Simulation summary

With LAK with a full core hole on r2SCAN geometries, we obtain for an O atom (neighbours Ga at 1.85 Å (which has 4 O), Zn at 2.01 Å (3 O), Zn at 2.07 Å (5 O), Ga at 2.13 Å (5 O); 2.76 Å from the defect) at an O vacancy (charge 0; the missing O was bonded to 1 Ga and 3 Zn; nearest metals Zn at 1.7 Å, Zn at 1.7 Å, Zn at 1.9 Å, Ga at 2.1 Å and Ga at 3.3 Å) in amorphous indium gallium zinc oxide with an atomic ratio of In:Ga:Zn = 1:3:6 (remark: such values missed their lab check; a learned potential made the glass) an oxygen K-edge absorption threshold shift ΔE relative to the same atom in the absence of the defect of -0.17 eV and a ΔE_centroid (O K-edge XAS, relative to the same atom without the defect) of -0.19 eV. With LAK with a full core hole on r2SCAN geometries, we obtain for the O atom (of those within 4 Å) whose 1s level changes most at an O vacancy (charge +2) in underdense amorphous InGaZnO₄ of density 4.75 g/cm³ (remark: such values missed their lab check; a learned potential made the glass; some sites aren't minima in HSE06; some sites include a lasting rearrangement of the glass) an average defect-induced shift in the oxygen K-edge absorption onset over the 3 sites with 3 In and 1 Zn bonded neighbours, each referenced to the same atom without the defect of -0.66 eV, an average defect-induced shift in the oxygen K-edge absorption onset over the 6 sites with 1 In and 2 Ga bonded neighbours, each referenced to the same atom without the defect of -0.42 eV, an average defect-induced shift in the absorption onset of the O K edge, same atom with and without the defect, for the 5 absorbing sites bonded to 1 In, 1 Ga and 1 Zn of 0.16 eV, a shift in the centre of gravity of the O K-edge absorption with respect to the same atom in the absence of the defect, mean across 36 sites of -0.10 eV, an O K-edge XANES centroid shift vs. the same atom without the defect (min of 36 sites) of -0.56 eV and a maximum signed shift among 36 sites of the O K-edge NEXAFS centroid from that of the same atom in the defect-free cell of 0.40 eV. With LAK with a full core hole on r2SCAN geometries, we obtain for an O atom (neighbours In at 2.16 Å (which has 6 O), In at 2.17 Å (6 O), In at 2.19 Å (5 O), In at 2.20 Å (5 O); 2.98 Å from the defect) at an O vacancy (charge +2; the missing O was bonded to 2 In and 2 Zn; nearest metals In at 2.3 Å, In at 2.6 Å, Zn at 2.7 Å, Zn at 3.0 Å and Zn at 3.1 Å) in amorphous In-Ga-Zn oxide (In:Ga:Zn = 2:1:3) (remark: such values missed their lab check; a learned potential made the glass) an oxygen K-edge absorption threshold shift ΔE relative to the same atom in the absence of the defect of -0.27 eV and a ΔE_centroid (O K-edge XAS, relative to the same atom without the defect) of 0.02 eV. With r2SCAN with half a core hole, we obtain for an O atom (neighbours Ga at 1.87 Å (which has 4 O), In at 2.06 Å (7 O), In at 2.18 Å (6 O); 3.84 Å from the defect) at an O vacancy (charge 0; the missing O was bonded to 1 In and 2 Ga; nearest metals Ga at 1.5 Å, In at 1.5 Å, Ga at 2.5 Å, Ga at 3.3 Å and In at 3.4 Å) in amorphous indium-gallium oxide (1:2 In:Ga) (remark: such values missed their lab check; a learned potential made the glass) an oxygen K-edge absorption threshold shift ΔE relative to the same atom in the absence of the defect of -0.29 eV and a ΔE_centroid (O K-edge XAS, relative to the same atom without the defect) of -0.08 eV.